{"formula": "Cd4 Hg1 Se1 Te4", "sg": "#82", "xc": "PBEsol", "Voigt–Reuss–Hill shear modulus [GPa]": 14.21, "Hill Young's modulus E_H [GPa]": 38.43, "C11 [GPa]": 59.12, "C12 [GPa]": 33.65, "C13 [GPa]": 37.83, "C33 [GPa]": 54.74}